- amorphous In-Ga oxide (In:Ga = 2:1), Ga atom (bonded to 6 O; 3.50 Å from the defect) at an O vacancy holding one H (charge +1; as H on metal; the missing O was bonded to 2 In and 2 Ga; nearest metals Ga at 1.8 Å, Ga at 2.6 Å, In at 2.7 Å, Ga at 3.5 Å and Ga at 3.5 Å): DFT-r2SCAN (remark: such values missed their lab check; a learned potential made the glass; includes a lasting rearrangement of the glass) ⁷¹Ga quadrupole coupling C_Q (eQV_zz/h) -8.7 MHz, asymmetry parameter of the nuclear quadrupole interaction 0.23
- amorphous In-Ga-Zn-O (In:Ga:Zn = 2:3:1), Ga atom (bonded to 4 O; 3.55 Å from the defect) at an O vacancy (charge +2; the missing O was bonded to 1 In and 2 Ga; nearest metals Ga at 1.9 Å, Ga at 2.3 Å, In at 2.5 Å, In at 3.0 Å and Ga at 3.2 Å): LAK on r²SCAN geometries (remark: such values missed their lab check; a learned potential made the glass) ⁷¹Ga quadrupole coupling C_Q (eQV_zz/h) -19.0 MHz
- amorphous In-Ga-Zn-O (In:Ga:Zn = 1:4:1), Ga atom (neighbours O at 1.87, 1.88, 1.91, 1.94 and 2.30 Å; nearest metal Zn at 2.98 Å; 2.84 Å from the defect) at interstitial H (charge +1; as a hydroxyl; nearest metals Ga at 2.3 Å, In at 2.5 Å, In at 2.5 Å, Ga at 2.6 Å and Ga at 2.8 Å): LAK on r²SCAN geometries (remark: such values missed their lab check; a learned potential made the glass) ⁷¹Ga quadrupole coupling C_Q (eQV_zz/h) -18.2 MHz, asymmetry parameter of the nuclear quadrupole interaction 0.38
- non-crystalline Ga-Zn oxide of metal composition Ga:Zn = 2:1, Ga atom (bonded to 4 O; 3.09 Å from the defect) at interstitial H (charge +1; as a hydroxyl; nearest metals Zn at 2.3 Å, Ga at 2.4 Å, Ga at 2.9 Å, Zn at 3.0 Å and Ga at 3.1 Å): HSE06 on r²SCAN geometries (remark: such values missed their lab check; a learned potential made the glass; includes a lasting rearrangement of the glass) ⁷¹Ga quadrupole coupling C_Q (eQV_zz/h) -13.1 MHz
- amorphous In-Ga oxide (In:Ga = 1:5), Ga atom (bonded to 4 O; to 5 O without the defect; 2.24 Å from the defect) at an O vacancy holding one H (charge -1; as H on metal; the missing O was bonded to 1 In and 2 Ga; nearest metals Ga at 1.6 Å, In at 1.7 Å, Ga at 2.2 Å, Ga at 3.3 Å and In at 3.4 Å): LAK on r²SCAN geometries (remark: such values missed their lab check; a learned potential made the glass; metals trap two of the electrons, and in HSE06 such forms are almost never as stable as charge +1; includes a lasting rearrangement of the glass) ⁷¹Ga quadrupole coupling C_Q (eQV_zz/h) 25.1 MHz
- amorphous In-Ga-Zn-O (In:Ga:Zn = 2:1:3), Ga atom (bonded to 4 O; 3.54 Å from the defect) at an O vacancy with one H 3.7 Å away (charge +1; as H on metal; the missing O was bonded to 3 In and 2 Zn; the metals nearest to the vacant site are Zn at 2.2 Å, In at 2.2 Å, In at 2.3 Å, In at 2.5 Å and Zn at 2.5 Å): HSE06 on r²SCAN geometries (remark: such values missed their lab check; a learned potential made the glass) ⁷¹Ga quadrupole coupling C_Q (eQV_zz/h) -19.4 MHz
- non-crystalline Ga-Zn oxide of metal composition Ga:Zn = 1:2, Ga atom (bonded to 4 O at 1.79 to 1.99 Å), defect-free, quenched sample 6: DFT-r2SCAN (remark: such values missed their lab check; a learned potential made the glass) ⁷¹Ga quadrupole coupling C_Q (eQV_zz/h) 28.3 MHz, asymmetry parameter of the nuclear quadrupole interaction 0.45
- amorphous Ga-Zn oxide (Ga:Zn = 1:1), Ga atom (with a share of the trapped electrons; neighbours O at 1.87, 1.92 and 1.93 Å; nearest metal Ga at 2.64 Å; 1.58 Å from the defect) at an O vacancy (charge 0; the missing O was bonded to 3 Ga; nearest metals Ga at 1.6 Å, Ga at 1.7 Å, Ga at 2.4 Å, Zn at 3.0 Å and Zn at 3.4 Å): DFT-r2SCAN (remark: such values missed their lab check; a learned potential made the glass) ⁷¹Ga quadrupole coupling C_Q (eQV_zz/h) -13.7 MHz, asymmetry parameter of the nuclear quadrupole interaction 0.63
- non-crystalline Ga-Zn oxide of metal composition Ga:Zn = 5:1, Ga atom (bonded to 4 O; to 5 O without the defect; 2.28 Å from the defect) at an O vacancy (charge +2; the missing O was bonded to 3 Ga and 1 Zn; nearest metals Ga at 1.9 Å, Ga at 2.3 Å, Zn at 2.5 Å, Ga at 2.8 Å and Ga at 3.0 Å): DFT-r2SCAN (remark: such values missed their lab check; a learned potential made the glass; includes a lasting rearrangement of the glass) ⁷¹Ga quadrupole coupling C_Q (eQV_zz/h) -24.2 MHz, asymmetry parameter of the nuclear quadrupole interaction 0.62
- amorphous In-Ga-Zn-O (In:Ga:Zn = 5:1:6), Ga atom (bonded to 4 O at 1.83 to 1.90 Å), defect-free, quenched sample 5: HSE06 on r²SCAN geometries (remark: such values missed their lab check; a learned potential made the glass) ⁷¹Ga quadrupole coupling C_Q (eQV_zz/h) -11.0 MHz
- Ga2O3 (amorphous), Ga atom (bonded to 6 O; 3.75 Å from the defect) at an O vacancy holding one H (charge -1; as H on metal; the missing O was bonded to 3 Ga; nearest metals Ga at 1.7 Å, Ga at 1.9 Å, Ga at 2.1 Å, Ga at 3.1 Å and Ga at 3.3 Å): HSE06 on r²SCAN geometries (remark: such values missed their lab check; a learned potential made the glass; metals trap two of the electrons; includes a lasting rearrangement of the glass; the sign means little, as η is near 1) ⁷¹Ga quadrupole coupling C_Q (eQV_zz/h) 6.9 MHz
- amorphous In-Ga-Zn oxide (In:Ga:Zn = 3:2:1), Ga atom (bonded to 4 O; 3.07 Å from the defect) at an O vacancy holding one H (charge +1; as H on metal; the missing O was bonded to 1 In, 1 Ga and 1 Zn; nearest metals Ga at 1.8 Å, In at 2.1 Å, Zn at 2.3 Å, Ga at 3.1 Å and In at 3.7 Å): LAK on r²SCAN geometries (remark: such values missed their lab check; a learned potential made the glass) ⁷¹Ga quadrupole coupling C_Q (eQV_zz/h) -20.9 MHz
- non-crystalline In-Ga oxide of metal composition In:Ga = 1:1, Ga atom (bonded to 4 O at 1.85 to 1.90 Å), defect-free, quenched sample 6: HSE06 on r²SCAN geometries (remark: such values missed their lab check; a learned potential made the glass) ⁷¹Ga quadrupole coupling C_Q (eQV_zz/h) -15.0 MHz
- amorphous In-Ga-Zn-O (In:Ga:Zn = 1:3:2), Ga atom (bonded to 4 O; 3.55 Å from the defect) (the lower in coupling of 2 such) at interstitial H (charge +1; as a hydroxyl; nearest metals Zn at 2.4 Å, In at 2.5 Å, Zn at 2.6 Å, Ga at 2.8 Å and Zn at 3.5 Å): LAK on r²SCAN geometries (remark: such values missed their lab check; a learned potential made the glass; the sign means little, as η is near 1) ⁷¹Ga quadrupole coupling C_Q (eQV_zz/h) 5.5 MHz
- amorphous In-Ga oxide (In:Ga = 1:2), Ga atom (bonded to 4 O; 3.23 Å from the defect) at an O vacancy holding one H (charge +1; as H on metal; the missing O was bonded to 2 In and 2 Ga; nearest metals Ga at 1.9 Å, In at 2.1 Å, In at 2.3 Å, Ga at 2.5 Å and Ga at 3.7 Å): HSE06 on r²SCAN geometries (remark: such values missed their lab check; a learned potential made the glass; the structure isn't a minimum in HSE06) ⁷¹Ga quadrupole coupling C_Q (eQV_zz/h) 13.5 MHz
- amorphous In-Ga-Zn-O (In:Ga:Zn = 1:2:1), Ga atom (bonded to 4 O; 3.21 Å from the defect) at an O vacancy (charge +2; the missing O was bonded to 1 In, 1 Ga and 1 Zn; nearest metals Zn at 2.5 Å, In at 2.8 Å, Ga at 2.9 Å, Ga at 3.2 Å and Zn at 3.3 Å): LAK on r²SCAN geometries (remark: such values missed their lab check; a learned potential made the glass) ⁷¹Ga quadrupole coupling C_Q (eQV_zz/h) 12.8 MHz
- non-crystalline In-Ga oxide of metal composition In:Ga = 3:1, Ga atom (bonded to 4 O; 2.58 Å from the defect) at interstitial H (charge -1; as a hydroxyl; nearest metals Ga at 2.3 Å, In at 2.4 Å, Ga at 2.6 Å, In at 2.6 Å and In at 3.4 Å): LAK on r²SCAN geometries (remark: such values missed their lab check; a learned potential made the glass; it may ionize in a larger cell; metals trap two of the electrons, and in HSE06 such forms are almost never as stable as charge +1) ⁷¹Ga quadrupole coupling C_Q (eQV_zz/h) -15.6 MHz
- amorphous In-Ga-Zn-O (In:Ga:Zn = 1:3:6), Ga atom (bonded to 4 O at 1.83 to 1.89 Å) (the highest in coupling of 3 such), defect-free, quenched sample 5: HSE06 on r²SCAN geometries (remark: such values missed their lab check; a learned potential made the glass) ⁷¹Ga quadrupole coupling C_Q (eQV_zz/h) 14.8 MHz
- amorphous In-Ga-Zn-O (In:Ga:Zn = 2:1:2), Ga atom (bonded to 5 O at 1.86 to 2.07 Å), defect-free, quenched sample 5: DFT-r2SCAN (remark: such values missed their lab check; a learned potential made the glass) ⁷¹Ga quadrupole coupling C_Q (eQV_zz/h) -9.7 MHz, asymmetry parameter of the nuclear quadrupole interaction 0.11
- amorphous InGaZnO4 quenched at 3 K/ps, Ga atom (bonded to 4 O; 3.64 Å from the defect) at an O vacancy (charge 0; the missing O was bonded to 1 In, 1 Ga and 1 Zn; nearest metals Ga at 1.6 Å, Zn at 1.6 Å, In at 1.9 Å, Ga at 3.5 Å and Ga at 3.6 Å): DFT-r2SCAN (remark: such values missed their lab check; a learned potential made the glass) ⁷¹Ga quadrupole coupling C_Q (eQV_zz/h) 12.5 MHz, asymmetry parameter of the nuclear quadrupole interaction 0.36